Simulation summary

Compound & Symmetry & Theory & Result \\
\hline
ordered K0.5Rb0.5UO3 & Fm-3m, no. 225 & PBEsol+U & magnetic moment 0.20 μB/atom \\
Y2Zr2N3 & C2/m & PBEsol & formation enthalpy -1.65 eV per atom \\